First-principles data

Crystal, Symmetry, Method, Average Bader volume of Cr [Å³], Average Bader volume of Al [Å³]
CrAl6, Cmcm, DFT-r2SCAN, 22.7, 14.5